First-principles data

HISS run on alpha-quartz SiO2 in P3_221, F–H defect pair (F_{i}–H_{i}), net spin moment: 1 μB for charge +1, 0 μB for charge 0, metastable defect configuration for charge 0 (remark: this method missed its lab check) finished: (0/+1) CTL above the VBM = 1.09 eV, (0/+1) CTL below the CBM = 7.89 eV
r²SCAN on r²SCAN+rVV10 geometries run on pristine Co(0001), surface Co atom (bonded to H and 9 Co, and to P of the adsorbate; 0.1 Å above the adsorbate-free surface's top heavy atom; one of 2 alike) beside reacted PH3 (split into PH2 (on Co) and H (on Co)), surface concentration Γ = 1.19 nm⁻² (remark: other products may be lower) finished: ground-state Bader charge of Co = 0.01 e, Co Bader charge (core-hole state, incl. hole charge) = -0.07 e, ground-state local spin moment of Co = 1.52 Bohr magnetons, local spin moment of Co in the presence of the core hole = 0.36 Bohr magnetons, initial-state ΔBE(Co 2p3/2) range across like atoms (max − min) = 0.05 eV